First-principles data

At the DFT (r2SCAN) level, ScSb2Se2S2Br (space group C2/m) shows a mean distance from S to its 3 nearest neighbours of 2.587 Å and a mean distance from Se to its 3 nearest neighbours of 2.692 Å.

According to r2SCAN+D3(BJ), Hf2Zr2Se4STe3 (space group Pm) has a mean distance from S to its 3 nearest neighbours of 2.548 Å and a mean distance from Se to its 3 nearest neighbours of 2.683 Å.

At the hybrid DFT (HSE06) level, Li2PbGeTeS2Se (space group Cm) shows a mean distance from S to its 3 nearest neighbours of 2.437 Å and a mean distance from Te to its 3 nearest neighbours of 2.709 Å.

According to DFT-PBEsol, W2Al2S5O3 (space group P1) has a mean distance from S to its 3 nearest neighbours of 2.381 Å.

According to r2SCAN+D3(BJ), VZr2Se5S (space group Cm) has a mean distance from S to its 3 nearest neighbours of 2.503 Å and a mean distance from Se to its 3 nearest neighbours of 2.633 Å.

At the r2SCAN+D3(BJ) level, Zr4Se7S (space group Cm) shows a mean distance from S to its 3 nearest neighbours of 2.567 Å and a mean distance from Se to its 3 nearest neighbours of 2.689 Å.

At the r2SCAN+D3(BJ) level, As2SSe2 (space group C2/m) shows a mean distance from S to its 3 nearest neighbours of 2.472 Å.

At the r2SCAN+D3(BJ) level, In2Ga2S3Te (space group Cm) shows a mean distance from S to its 3 nearest neighbours of 2.458 Å.